DFT results

BaAl4O7 (Pmn21), at 600 K | r²SCAN | lattice thermal conductivity along the a axis: 1.3 W/m·K | κ_L along b: 1.9 W/m·K | phonon thermal conductivity parallel to c: 2.2 W/m·K
tetragonal strontium peroxide (I4/mmm), holes | HSE06+SOC | maximum PF/τ at 300 K: 19 ×10¹⁰ W/(m K² s) | maximum PF/τ at 600 K: 49 ×10¹⁰ W/(m K² s) | maximum PF/τ at 900 K: 76 ×10¹⁰ W/(m K² s)
monoclinic silver(I) arsenate (C2/c) | r²SCAN | per-axis rms displacement of Ag atoms from equilibrium at 0 K: 0.048 Å | per-axis rms displacement of As atoms from equilibrium at 0 K: 0.040 Å | per-axis rms displacement of O atoms from equilibrium at 0 K: 0.065 Å
α-silver antimony sulfide (C2/c), conduction-band electrons | HSE06+SOC | maximum PF/τ at 300 K: 8.3 ×10¹⁰ W/(m K² s) | maximum PF/τ at 600 K: 17 ×10¹⁰ W/(m K² s) | maximum PF/τ at 900 K: 23 ×10¹⁰ W/(m K² s)